Calculated properties

r2SCAN+rVV10 predicts that amorphous Ta0.95Si0.05Ox (remark: a learned potential made the glass; this method failed its lab check; its conductivities tend to be low) has a κ at room temperature in the Allen-Feldman model of 0.635 W/(m·K) and a thermal diffusivity at room temperature of 0.296 mm²/s.